First-principles data

According to GGA-PBE, ZrWGe₂Si₂ [Amm2, orthorhombic] has a calculated VBM–CBM gap of 0.0 eV.